With PBEsol on HSE06 geometries, we obtain for N on O's site next to N on O's site in hexagonal La2O3 (space group P-3m1) (charge +3, spin 1/2, on the O site with 4 La at a mean 2.39 Å and the O site with 4 La at a mean 2.39 Å, about Ci symmetry) a net spin magnetization summed over all La sites of 0.11 electrons, a net spin magnetization summed over all N sites of 0.76 electrons and a net spin magnetization summed over all O sites of 0.13 electrons.